Relaxed structures from a DFT study of the reaction Mg-O + NH3 → Mg-NH2 + H-O of one molecule with one Mg-O bond in amorphous MgSiO3

They can include metastable forms, forms that only their symmetry keeps from distorting, and reference structures, such as a clean host or a free molecule. Many lattices were held, and may come from another functional. Learned potentials proposed many of the starting structures, and made any amorphous part.

A cell of the film with the gas or its products, at a minimum along the reaction's path (3 H, 22 Mg, 1 N, 66 O and 22 Si atoms), relaxed in r2SCAN+rVV10:
114
Lattice="10.9693 -0.3859 0.3161 -0.3975 10.651 0.1756 0.3223 0.1796 11.1944" pbc="T T T"
Mg 0.728 8.422 0.541
Mg 5.034 6.904 0.58
O 9.202 5.826 0.741
O 1.256 6.546 0.837
O 3.83 8.541 0.778
O 9.234 0.768 0.921
O 0.912 1.777 0.883
O 7.89 3.531 1.187
O 6.663 8.508 1.304
Si 1.532 3.271 1.433
Mg 4.432 2.039 1.642
O 6.29 1.425 1.806
O 10.188 8.704 1.891
Mg 8.503 9.603 1.861
Mg 1.743 0.213 1.991
O 2.924 3.208 2.256
Mg 10.419 5.281 2.289
O 0.445 3.997 2.385
O 4.659 6.439 2.512
O 3.478 0.62 2.809
Si 7.66 3.696 2.844
Mg 3.039 7.767 2.756
O 1.367 8.906 2.754
O 6.173 4.325 3.045
Si -0.204 8.579 3.053
Si 6.85 0.883 3.196
Mg 6.08 8.521 3.176
O 7.268 10.155 3.315
O 0.439 1.266 3.449
O 8.759 4.661 3.446
O 10.297 6.691 3.605
O 7.758 2.23 3.668
Mg 3.185 4.633 3.738
Si 5.632 5.776 3.662
O 4.286 8.996 3.777
O 2.224 6.333 3.987
O 6.814 6.845 3.968
Mg 0.643 3.088 4.109
Si 3.873 10.514 4.155
O 5.657 0.711 4.29
O 9.873 9.189 4.298
Mg 8.629 6.365 4.558
Si 10.631 -0.052 4.797
O 4.724 5.346 4.923
O 2.383 3.352 4.982
Si 1.583 6.764 5.4
O 0.727 8.09 5.395
O 9.263 0.371 5.555
Mg 8.382 2.071 5.552
O 10.053 3.038 5.558
O 3.058 10.486 5.592
O 0.562 5.457 5.941
O 0.316 10.666 5.866
O 8.732 7.694 6.191
Si 2.175 0.242 6.313
O 4.645 2.649 6.352
Si 3.06 3.048 6.421
O 8.825 5.19 6.525
Si 10.173 4.243 6.575
O 2.577 6.802 6.704
Mg 4.385 5.769 6.861
Mg 8.445 9.509 6.851
O 2.26 1.711 6.96
O 7.172 2.272 6.998
Mg 0.167 8.722 7.109
O 2.976 4.296 7.408
Si 8.822 6.63 7.392
Si 5.775 2.931 7.499
O 5.079 7.577 7.659
O 1.765 9.858 7.739
Mg 1.452 5.338 7.788
Mg 3.571 8.894 7.823
O 6.859 9.569 7.946
O 10.415 3.67 8.104
O 5.666 4.457 8.05
O 10.217 6.653 8.204
O 7.548 6.906 8.348
O 9.758 9.475 8.34
Si 6.392 8.076 8.429
Mg 7.19 0.807 8.62
O 5.528 1.889 8.798
H 2.735 6.873 8.993
Mg 2.301 0.388 9.265
N 2.776 7.832 9.282
O 8.475 2.103 9.489
Si 9.606 3.223 9.476
H 1.824 8.139 9.473
O 3.846 10.09 9.486
O 3.02 2.104 9.625
O 1.233 5.808 9.616
Si 10.057 9.419 9.912
O 8.935 4.642 9.962
Mg 5.403 4.839 10.028
O 0.109 8.606 9.967
Si 4.508 2.027 10.117
H 3.363 7.86 10.109
O 6.207 8.188 10.075
O 11.236 0.177 10.223
Mg 10.468 6.316 10.16
O 7.098 0.097 10.484
O 10.742 2.763 10.546
O 3.906 5.969 10.724
O 8.713 9.159 10.773
Si 2.276 5.752 10.904
O 5.179 3.203 11.01
Si 7.082 9.245 10.994
Si 3.699 10.01 11.107
O 6.806 5.697 11.208
O 4.658 0.862 11.323
O 2.104 4.203 11.269
Si 10.911 1.368 11.36
Mg 7.783 1.72 11.422
Si 8.277 5.11 11.432
O 2.082 10.205 11.393

A cell of the film with the gas or its products, at a minimum along the reaction's path (3 H, 22 Mg, 1 N, 66 O and 22 Si atoms), relaxed in r2SCAN+rVV10:
114
Lattice="10.9693 -0.3859 0.3161 -0.3975 10.651 0.1756 0.3223 0.1796 11.1944" pbc="T T T"
O 4.339 0.713 0.265
Mg 7.478 1.522 0.273
O 1.763 10.046 0.362
Mg 0.728 8.432 0.538
Mg 5.057 6.927 0.579
O 9.265 5.807 0.777
O 9.266 0.742 0.949
O 0.937 1.798 0.896
O 1.387 6.614 0.881
O 3.864 8.56 0.943
O 7.954 3.502 1.2
O 6.656 8.442 1.269
Si 1.553 3.289 1.42
Mg 4.484 2.065 1.721
Mg 8.508 9.556 1.82
O 6.33 1.421 1.878
O 10.146 8.584 1.906
Mg 1.795 0.251 2.09
O 2.933 3.189 2.264
O 0.469 4.005 2.383
Mg 10.434 5.281 2.359
O 4.664 6.368 2.495
Mg 3.018 7.737 2.7
O 1.36 8.923 2.818
Si 7.707 3.647 2.855
O 3.527 0.616 2.957
O 6.21 4.264 3.007
Mg 6.087 8.478 3.15
Si -0.204 8.564 3.065
Si 6.907 0.839 3.247
O 7.299 10.099 3.299
O 0.503 1.276 3.466
O 8.776 4.641 3.469
Si 5.678 5.723 3.614
O 7.816 2.194 3.713
Mg 3.234 4.637 3.701
O 10.349 6.674 3.719
O 4.304 8.916 3.84
O 2.15 6.27 3.872
O 6.849 6.804 3.923
Mg 0.715 3.103 4.112
Si 3.94 10.442 4.238
O 9.928 9.196 4.329
O 5.738 0.616 4.365
Mg 8.642 6.335 4.598
Si 10.705 -0.046 4.819
O 4.792 5.279 4.88
O 2.443 3.408 5.005
Si 1.623 6.696 5.324
O 0.901 8.084 5.532
O 9.345 0.395 5.578
Mg 8.473 2.102 5.598
O 10.139 3.096 5.56
O 3.154 10.313 5.716
O 0.413 10.665 5.865
O 0.654 5.481 6.07
O 8.765 7.713 6.205
Si 2.247 0.226 6.378
O 4.723 2.667 6.353
Si 3.134 3.074 6.432
O 2.833 6.692 6.431
O 8.9 5.212 6.538
Si 10.251 4.254 6.639
Mg 4.59 5.66 6.815
Mg 8.459 9.534 6.85
O 2.363 1.717 6.936
O 7.228 2.219 7.039
Mg 3.4 8.476 7.059
Mg 0.157 8.764 7.148
Si 8.847 6.649 7.412
Si 5.834 2.89 7.534
O 3.09 4.296 7.457
O 5.165 7.556 7.491
Mg 1.767 5.582 7.824
O 1.775 9.857 7.797
O 6.883 9.586 7.95
O 10.373 3.603 8.125
O 5.776 4.427 8.071
O 10.228 6.696 8.238
O 7.558 6.918 8.348
Si 6.388 8.089 8.379
O 9.763 9.521 8.353
Mg 7.21 0.79 8.66
O 5.537 1.865 8.833
N 2.924 7.872 8.941
Mg 2.362 0.311 9.349
H 1.975 7.895 9.294
H 3.383 8.769 9.275
H 3.455 7.133 9.397
Si 9.606 3.211 9.512
O 8.461 2.104 9.561
O 1.325 5.936 9.639
O 3.035 2.061 9.686
O 3.851 10.102 9.692
O 0.295 0.555 9.944
Si 10.075 9.43 9.922
O 8.974 4.653 9.988
O 6.178 8.186 10.032
O 0.137 8.625 9.971
Mg 5.477 4.823 10.05
Si 4.526 1.998 10.176
Mg 10.501 6.321 10.168
O 7.096 0.082 10.526
O 10.752 2.762 10.578
O 3.971 6.012 10.68
O 8.716 9.15 10.768
Si 2.346 5.813 10.925
O 5.213 3.197 11.034
Si 7.075 9.217 10.969
O 6.86 5.695 11.246
O 2.149 4.262 11.281
Si 3.704 10.024 11.294
Si 10.936 1.366 11.385
Si 8.331 5.101 11.466

A cell of the film with the gas or its products, at a minimum along the reaction's path (3 H, 22 Mg, 1 N, 66 O and 22 Si atoms), relaxed in r2SCAN+rVV10:
114
Lattice="10.9693 -0.3859 0.3161 -0.3975 10.651 0.1756 0.3223 0.1796 11.1944" pbc="T T T"
O 1.964 4.074 0.13
Mg 7.495 1.547 0.267
O 1.758 10.04 0.414
Mg 4.959 6.917 0.576
Mg 0.7 8.436 0.597
O 9.12 5.886 0.82
O 0.935 1.796 0.902
O 9.246 0.768 0.987
O 1.325 6.62 0.969
O 3.86 8.541 1.036
O 7.931 3.522 1.197
Si 1.562 3.286 1.436
O 6.716 8.585 1.368
Mg 4.436 1.999 1.652
O 6.309 1.423 1.84
O 10.157 8.687 1.947
Mg 8.496 9.627 1.973
Mg 1.734 0.247 2.116
O 2.92 3.154 2.303
O 0.433 4 2.344
Mg 10.422 5.314 2.351
O 4.596 6.341 2.519
O 3.514 0.594 2.825
Mg 3.004 7.776 2.781
Si 7.704 3.685 2.853
O 1.333 8.944 2.887
O 6.218 4.317 2.969
Mg 6.061 8.557 3.22
Si 6.85 0.904 3.252
Si 10.733 8.217 3.431
O 7.265 10.174 3.415
O 0.479 1.29 3.527
O 8.781 4.651 3.492
Si 5.665 5.741 3.618
O 7.785 2.238 3.707
Mg 3.247 4.68 3.657
O 10.274 6.715 3.694
O 2.034 6.237 3.772
O 6.813 6.846 3.911
O 4.277 8.993 3.88
Mg 0.703 3.144 4.105
Si 3.876 10.526 4.219
O 5.651 0.746 4.334
O 9.86 9.23 4.361
Mg 8.597 6.359 4.6
Si 10.67 -0.028 4.881
O 4.83 5.245 4.896
O 2.415 3.524 4.977
Si 1.579 6.7 5.234
O 0.778 8.027 5.518
O 9.314 0.422 5.646
Mg 8.448 2.133 5.593
O 10.142 3.098 5.61
O 3.057 10.597 5.645
O 0.362 10.619 5.915
O 0.677 5.502 6.087
O 3.003 6.821 6.06
O 8.655 7.686 6.212
Si 2.185 0.366 6.378
O 4.585 2.686 6.42
Si 3.021 3.187 6.435
O 8.898 5.207 6.575
Si 10.267 4.285 6.651
Mg 4.545 5.72 6.813
O 2.129 1.885 6.883
Mg 8.464 9.509 6.877
O 7.163 2.254 7.002
H 2.674 7.193 6.988
Mg 0.293 8.732 7.221
O 2.969 4.443 7.438
Si 8.822 6.653 7.432
Si 5.763 2.892 7.525
O 5.067 7.576 7.761
O 1.832 10.024 7.83
Mg 3.582 8.937 7.988
O 6.878 9.562 8.001
O 5.685 4.416 8.094
Mg 1.438 5.426 8.052
O 10.468 3.723 8.189
O 10.192 6.718 8.274
N 2.314 7.384 8.325
O 7.54 6.892 8.397
O 9.798 9.502 8.358
Si 6.4 8.074 8.5
Mg 7.27 0.829 8.638
O 5.53 1.807 8.804
H 3.022 6.971 8.946
H 1.656 7.815 8.973
Mg 2.26 0.229 9.463
O 8.5 2.156 9.522
Si 9.629 3.28 9.543
O 3.024 1.956 9.595
O 3.699 9.729 9.707
O 1.045 5.808 9.884
Si 10.072 9.443 9.931
O 8.935 4.692 10.013
Mg 5.315 4.848 10.04
O 0.186 8.676 9.986
Si 4.503 1.962 10.119
Mg 10.36 6.412 10.236
O 6.22 8.203 10.151
O 11.224 0.196 10.286
O 7.18 0.111 10.495
O 10.745 2.795 10.626
O 3.826 6.153 10.591
O 8.741 9.09 10.765
O 5.104 3.181 10.998
Si 2.247 5.83 10.986
Si 7.128 9.258 11.039
O 6.743 5.668 11.24
O 4.706 0.79 11.305
Si 3.674 9.921 11.302
Si 10.912 1.388 11.417
Si 8.237 5.129 11.475

A cell of the film after the reaction (3 H, 22 Mg, 1 N, 66 O and 22 Si atoms), relaxed in r2SCAN+rVV10:
114
Lattice="10.9693 -0.3859 0.3161 -0.3975 10.651 0.1756 0.3223 0.1796 11.1944" pbc="T T T"
O 2.093 4.124 0.19
Mg 7.467 1.555 0.257
O 1.769 10.033 0.4
Mg 5.001 6.935 0.537
Mg 0.682 8.451 0.611
O 0.95 1.813 0.857
O 9.144 5.848 0.87
O 9.241 0.776 0.958
O 1.587 6.74 0.997
O 3.911 8.562 1.015
O 7.914 3.505 1.23
O 6.706 8.58 1.321
Si 1.578 3.283 1.421
Mg 4.43 1.948 1.67
O 6.307 1.396 1.861
Mg 8.47 9.622 1.917
O 10.119 8.675 1.967
Mg 1.726 0.235 2.099
O 2.893 3.082 2.343
O 0.449 4.017 2.323
Mg 10.304 5.24 2.444
O 4.545 6.285 2.469
Mg 2.88 7.668 2.59
O 3.516 0.512 2.83
Si 7.641 3.641 2.883
O 1.295 8.925 2.877
O 6.154 4.266 2.999
Mg 6.015 8.541 3.165
Si 6.845 0.852 3.268
O 0.385 1.288 3.397
O 7.263 10.126 3.388
O 8.708 4.611 3.545
Si 10.696 8.208 3.451
Si 5.618 5.726 3.587
O 7.752 2.201 3.736
Mg 3.196 4.694 3.657
O 10.233 6.701 3.713
O 2.006 6.274 3.844
O 6.777 6.827 3.843
O 4.212 8.87 3.938
Mg 0.732 3.096 4.069
Si 3.848 10.439 4.24
O 5.643 0.634 4.334
O 9.865 9.209 4.425
Mg 8.541 6.357 4.619
Si 10.655 0.006 4.84
O 4.779 5.31 4.893
O 2.411 3.503 4.975
Si 1.585 6.813 5.301
H 3.639 7.599 5.268
O 9.299 0.439 5.621
Mg 8.501 2.179 5.598
O 10.225 3.129 5.612
O 0.726 8.099 5.589
O 0.793 0.19 5.673
O 3.061 10.552 5.677
O 3.129 7.126 5.969
O 0.75 5.568 6.146
O 8.592 7.633 6.213
Si 2.192 0.4 6.395
O 4.637 2.765 6.38
Si 3.062 3.225 6.426
O 8.935 5.184 6.573
Si 10.339 4.321 6.654
Mg 4.548 5.778 6.839
Mg 8.57 9.475 6.85
O 2.252 1.909 6.955
O 7.196 2.29 6.99
O 2.987 4.533 7.377
Si 8.803 6.624 7.445
Si 5.797 2.925 7.511
Mg 0.489 8.517 7.471
O 5.069 7.612 7.727
O 1.799 10.063 7.844
Mg 3.479 8.858 7.92
O 6.959 9.555 7.977
O 5.709 4.44 8.099
Mg 1.425 5.401 8.134
O 10.518 3.747 8.201
O 10.145 6.651 8.328
N 2.148 7.385 8.294
O 9.888 9.437 8.33
O 7.508 6.857 8.396
Si 6.413 8.089 8.464
Mg 7.29 0.828 8.592
H 3.007 6.89 8.563
O 5.543 1.82 8.771
H 1.8 7.636 9.218
Mg 2.29 0.288 9.447
O 8.521 2.154 9.496
Si 9.647 3.278 9.534
O 3.058 2.016 9.631
O 3.684 9.709 9.661
Si 10.09 9.431 9.911
O 0.271 0.574 9.956
O 8.951 4.675 10.048
Mg 5.381 4.843 10.046
O 1.08 5.81 10.002
O 0.163 8.642 10.012
Si 4.55 1.974 10.114
O 6.223 8.219 10.113
Mg 10.365 6.38 10.277
O 7.169 0.131 10.463
O 3.919 6.158 10.528
O 10.77 2.794 10.608
O 8.738 9.129 10.738
O 5.203 3.16 11.005
Si 2.366 5.875 11.011
Si 7.121 9.277 10.996
O 4.716 0.778 11.28
O 6.779 5.68 11.264
Si 3.682 9.908 11.258
Si 10.914 1.384 11.396
Si 8.254 5.109 11.508

A cell of the film with the gas or its products, at a minimum along the reaction's path (3 H, 22 Mg, 1 N, 66 O and 22 Si atoms), relaxed in r2SCAN+rVV10:
114
Lattice="11.1061 0.2487 0.2754 0.2443 10.8023 -0.1162 0.2695 -0.1148 10.902" pbc="T T T"
Si 4.824 7.381 0.255
O 10.058 6.476 0.377
O 5.519 8.817 0.377
O 4.78 3.039 0.505
Mg 8.693 8.567 0.624
Si 3.733 1.805 0.717
O 5.726 6.137 0.67
O 4.505 0.436 0.81
O 9.241 1.453 0.855
O 1.247 6.77 1.043
O 9.279 4.08 1.17
Mg 3.658 9.669 1.175
Mg 7.537 2.843 1.342
O 3.599 7.597 1.323
Si 9.434 5.612 1.63
Mg 6.383 10.515 1.567
O 8.022 6.396 1.707
H 11.241 9.033 1.663
O 3.208 5.024 1.777
Si 2.579 6.438 1.947
N 10.277 9.149 1.973
Si 6.52 5.867 2.061
H 10.139 10.155 2.093
O 3.055 2.235 2.158
Mg 10.191 2.478 2.179
O 6.448 4.313 2.377
O 7.508 9.013 2.394
O 2.458 10.542 2.408
O 6.747 1.416 2.473
Mg 4.452 3.811 2.504
H 10.185 8.721 2.9
Si 2.075 1.242 3.112
O 10.158 5.739 3.057
O 5.064 9.497 3.08
O 0.543 1.816 3.161
O 6.007 6.869 3.274
Si 6.341 8.547 3.402
O 2.283 6.8 3.486
O 8.878 2.35 3.704
Si 7.395 1.72 3.903
Mg 3.446 9.985 4.23
O 4.392 4.315 4.44
O 2.837 1.177 4.547
Si 9.739 6.379 4.522
Mg 0.929 7.753 4.462
O 9.966 7.984 4.47
O 6.374 2.644 4.753
O 7.501 0.402 4.895
O 6.897 8.507 4.95
O 1.593 9.535 4.931
Mg 2.947 5.533 4.962
Mg 10.321 1.928 5.081
O 8.408 5.764 5.139
Mg 8.771 9.415 5.084
O 11.073 6.031 5.41
O 10.253 10.735 5.38
Si 5.38 3.65 5.509
O 1.802 3.947 5.504
Mg 6.594 6.519 5.467
O 4.212 8.98 5.742
Si 0.553 10.271 5.91
Si 0.357 4.445 5.965
O 1.95 7.109 6.044
Mg 2.374 2.162 6.134
O 10.258 3.645 6.177
O 0.619 1.063 6.394
O 6.302 4.677 6.358
O 4.357 6.494 6.391
Si 3.371 7.806 6.454
Si 7.463 0.723 6.557
O 4.444 2.785 6.602
Mg 8.303 4.173 6.604
Mg 6.058 9.184 6.684
O 5.807 0.593 6.818
O 8.174 2.109 6.861
O 8.076 10.029 7.006
Mg 0.475 7.196 7.449
O 6.879 7.229 7.398
O 0.562 5.058 7.516
O 9.606 7.639 7.576
O 11.432 9.617 7.553
Si 4.835 1.575 7.653
O 3.349 0.927 7.907
Mg 5.443 5.862 7.943
O 2.964 8.38 7.929
Mg 10.539 1.693 8.314
O 1.919 2.907 8.289
Si 8.282 6.986 8.262
Mg 9.568 9.545 8.29
O 8.439 5.358 8.403
O 5.307 9.455 8.532
Si 0.798 4.007 8.76
Si 2.252 1.447 9.04
O 5.536 1.947 9.035
O 0.94 0.58 9.129
O 9.083 0.722 9.083
Si 3.993 8.725 9.126
O 5.265 4.531 9.22
O 10.557 3.424 9.254
Mg 1.145 9.412 9.337
O 0.891 7.386 9.38
O 4.539 7.19 9.61
O 8.103 7.89 9.638
Mg 6.785 9.371 9.754
Mg 8.934 4.202 9.907
Si 5.828 3.29 9.972
O 1.292 4.842 10.036
O 3.056 9.416 10.23
O 10.332 9.697 10.318
O 7.375 3.258 10.422
O 2.871 1.764 10.475
Si 0.808 6.318 10.548
Si 9.151 0.247 10.629
O 7.955 10.36 10.931

A cell of the film with the gas or its products, at a minimum along the reaction's path (3 H, 22 Mg, 1 N, 66 O and 22 Si atoms), relaxed in r2SCAN+rVV10:
114
Lattice="11.1061 0.2487 0.2754 0.2443 10.8023 -0.1162 0.2695 -0.1148 10.902" pbc="T T T"
Si 4.896 7.445 0.318
Mg 9.271 8.324 0.335
O 7.881 10.393 0.259
O 4.768 3.009 0.524
O 10.15 6.449 0.452
O 5.593 8.883 0.458
O 5.829 6.196 0.642
Si 3.657 1.837 0.738
O 4.388 0.443 0.858
O 9.424 1.422 0.864
O 1.351 6.695 1.037
O 9.266 4.075 1.157
Mg 3.502 9.684 1.202
H 8.042 10.034 1.183
Mg 7.518 2.908 1.415
O 3.649 7.637 1.367
Si 9.461 5.582 1.692
H 10.797 9.993 1.661
O 3.364 5.059 1.767
O 8.095 6.439 1.789
Mg 6.101 10.551 1.784
Si 2.668 6.431 1.973
N 10.129 9.304 2.014
Si 6.563 5.927 2.065
O 3.004 2.298 2.179
Mg 10.215 2.5 2.223
O 6.477 4.37 2.389
H 10.749 8.588 2.4
O 2.374 10.615 2.422
O 6.682 1.45 2.482
Mg 4.511 3.809 2.552
O 7.426 9.262 2.672
Si 2.036 1.301 3.149
O 10.174 5.596 3.126
O 4.938 9.502 3.14
O 0.523 1.904 3.235
O 5.98 6.933 3.213
O 2.313 6.756 3.506
Si 6.23 8.58 3.543
O 8.832 2.366 3.664
Si 7.362 1.724 3.917
Mg 9.122 9.626 3.868
Mg 3.382 10.019 4.29
O 9.987 7.933 4.395
O 4.429 4.339 4.486
Si 9.74 6.363 4.549
Mg 0.918 7.702 4.456
O 2.832 1.208 4.565
O 7.511 0.363 4.836
O 6.389 2.657 4.801
O 1.56 9.5 4.863
Mg 2.982 5.551 5.015
Mg 10.248 1.944 5.111
O 6.697 8.431 5.069
O 8.417 5.741 5.185
O 10.232 10.723 5.227
O 1.823 3.96 5.511
O 11.082 6.056 5.466
Si 5.389 3.657 5.567
Mg 6.639 6.53 5.598
O 4.154 9.066 5.832
Si 0.499 10.246 5.805
Si 0.375 4.445 5.97
O 1.981 7.119 6.075
Mg 2.35 2.162 6.158
O 10.268 3.661 6.18
O 0.563 1.032 6.341
O 6.321 4.657 6.436
Si 7.536 0.611 6.509
O 4.39 6.539 6.467
Si 3.383 7.839 6.507
O 4.44 2.786 6.634
Mg 8.329 4.15 6.623
O 5.85 0.628 6.761
O 8.353 1.975 6.79
Mg 6.099 9.212 6.753
O 8.004 10.015 7.165
Mg 0.478 7.123 7.428
O 0.581 5.019 7.536
O 6.908 7.182 7.535
O 11.414 9.592 7.457
Si 4.869 1.549 7.646
O 9.647 7.556 7.647
O 3.386 0.89 7.923
Mg 5.445 5.868 8.03
O 2.981 8.393 8.003
Mg 10.456 1.645 8.236
O 1.924 2.858 8.244
Mg 9.582 9.5 8.172
Si 8.329 6.921 8.334
O 8.48 5.292 8.474
O 5.373 9.485 8.616
Si 0.801 3.937 8.75
Si 2.253 1.406 9.019
O 5.56 1.921 9.038
O 0.944 0.529 9.055
O 9.032 0.695 9.163
O 10.565 3.346 9.239
Si 4.046 8.757 9.174
Mg 1.251 9.35 9.205
O 5.261 4.504 9.267
O 0.908 7.303 9.386
O 4.599 7.238 9.676
O 8.215 7.848 9.719
Mg 6.902 9.328 9.819
Mg 8.952 4.1 9.945
Si 5.826 3.251 9.997
O 1.306 4.74 10.048
O 3.065 9.434 10.247
O 10.46 9.666 10.199
O 2.817 1.778 10.471
O 7.37 3.201 10.467
Si 0.907 6.233 10.559
Si 9.359 0.225 10.656

A cell of the film after the reaction (3 H, 22 Mg, 1 N, 66 O and 22 Si atoms), relaxed in r2SCAN+rVV10:
114
Lattice="11.1061 0.2487 0.2754 0.2443 10.8023 -0.1162 0.2695 -0.1148 10.902" pbc="T T T"
O 10.066 9.773 0.197
Si 5.067 7.443 0.28
O 5.766 8.875 0.313
O 4.764 2.974 0.51
O 5.995 6.207 0.692
Si 3.695 1.766 0.75
O 10.151 6.759 0.842
O 4.45 0.391 0.858
O 9.222 1.575 0.869
O 1.504 6.804 0.933
O 9.165 4.188 0.952
Mg 3.559 9.648 1.14
Mg 7.533 2.828 1.378
O 3.837 7.639 1.368
Mg 6.331 10.44 1.585
O 3.411 5.062 1.719
Si 9.444 5.567 1.712
Mg 9.479 8.704 1.82
Si 2.769 6.467 1.906
O 8.117 6.364 2.13
O 3.041 2.221 2.195
Mg 10.185 2.596 2.249
Si 6.577 5.859 2.168
O 6.453 4.285 2.384
O 2.427 10.521 2.434
H 9.965 10.991 2.387
O 6.777 1.341 2.512
Mg 4.494 3.761 2.511
O 7.588 9.072 2.55
N 10.169 10.242 3.045
Si 2.061 1.224 3.148
O 10.196 5.2 3.1
O 5.093 9.499 3.116
O 0.546 1.834 3.195
H 11.185 10.273 3.152
O 5.978 6.875 3.331
O 2.364 6.777 3.435
Si 6.35 8.549 3.484
O 8.852 2.377 3.755
Si 7.397 1.669 3.956
O 9.967 7.71 3.965
Mg 3.372 9.909 4.251
O 4.394 4.248 4.423
Si 9.747 6.158 4.41
Mg 0.881 7.61 4.377
Mg 8.945 9.473 4.508
O 2.796 1.11 4.591
O 6.345 2.572 4.788
Mg 2.952 5.465 4.928
O 1.419 9.447 4.901
O 7.568 0.384 4.999
O 6.93 8.507 5.002
Mg 10.333 1.85 5.07
O 8.411 5.651 5.11
O 11.081 5.968 5.353
Si 5.357 3.604 5.525
O 1.793 3.896 5.538
Mg 6.623 6.474 5.454
O 4.129 8.922 5.773
Si 0.343 4.408 5.968
O 1.954 7.017 5.99
O 10.028 10.305 5.992
Si 0.515 10.081 6.074
Mg 2.302 2.096 6.165
O 10.262 3.579 6.167
O 4.4 6.391 6.313
O 0.51 0.928 6.368
O 6.317 4.603 6.361
Si 3.382 7.666 6.448
O 4.37 2.818 6.632
Mg 8.308 4.105 6.599
O 5.675 0.634 6.695
Si 7.374 0.661 6.658
Mg 6.007 9.142 6.691
O 8.166 2.008 7.034
O 6.881 7.161 7.334
O 9.673 7.512 7.255
O 7.724 10.085 7.394
O 0.504 5.024 7.525
Mg 0.535 7.155 7.482
O 0.527 9.223 7.48
Si 4.732 1.549 7.618
O 3.223 0.953 7.884
Mg 5.502 5.802 7.925
Mg 9.514 9.437 7.903
O 3.024 8.037 7.986
Si 8.363 6.98 8.087
Mg 10.422 1.61 8.27
O 1.813 2.919 8.395
O 8.457 5.352 8.369
O 5.234 9.428 8.526
Si 0.621 3.974 8.788
O 5.429 1.857 9.026
Si 2.171 1.442 9.086
Si 3.994 8.606 9.141
O 9.387 0.315 9.195
O 0.879 0.559 9.204
O 10.398 3.344 9.168
O 5.369 4.483 9.238
O 8.332 8.051 9.309
O 0.739 7.377 9.439
Mg 1.019 9.388 9.517
Mg 6.938 9.357 9.516
O 4.691 7.158 9.686
Mg 8.79 4.135 9.86
Si 5.797 3.18 9.962
O 0.935 4.819 10.123
O 3.018 9.302 10.217
O 7.347 2.976 10.384
H 7.21 0.835 10.506
O 2.839 1.723 10.508
Si 0.764 6.363 10.646
Si 9.293 0.186 10.794
O 7.783 10.785 10.757
